According to r2SCAN with HSE06 band edges, silicon(100) with a Gd₃Si₅ overlayer, with In segregation (remark: this method failed its lab check; 4f levels left out) has an electron injection barrier of 0.31 eV and a hole injection barrier of 0.81 eV.
At the r2SCAN with HSE06 band edges level, the germanium nitride/gallium nitride (0001) interface (remark: doubtful; this method missed its lab check) shows a hole barrier height of -0.55 eV.
At the DFT-HSE06 level, As in place of Ge at the interface of NiGe(101) on Ge(111) (1.79×10¹⁴ per cm²) (remark: a lone dopant may differ; an idealized interface; the same calculation in r2SCAN failed its lab check) shows an electron barrier height of 0.50 eV and a p-type Schottky barrier height of 0.25 eV.
According to r2SCAN with HSE06 band edges, a film of largely disordered Zr₃Tl on hafnium oxide, with 7 O/nm² at the interface (remark: a learned potential made the glass; doubtful) has a hole injection barrier of 4.384 eV.
According to r2SCAN+rVV10, P4₂/mnm germanium dioxide (110)/Pnma lanthanum lutetium oxide (001) has a work of separation (WoS) of 2.64 J/m², a shortest nearest-neighbor distance across the interface of 1.80 Å and a dipole potential step across the interface of 2.76 eV.
At the DFT-r2SCAN level, SiGe(100) with a gold overlayer shows an interfacial energy γ of 0.44 J/m².
According to r2SCAN with hybrid band edges, the Zn₀.₇Zr₀.₃O₀.₇₉N₀.₃₄/gallium nitride interface (remark: a learned potential made the glass) has a hole barrier height of 0.011 eV.
According to r2SCAN with HSE06 band edges, InAlP₂(110) with a pentavanadium trisilicide overlayer (remark: this method failed its lab check) has an electron injection barrier of 1.15 eV and a hole injection barrier of 1.09 eV.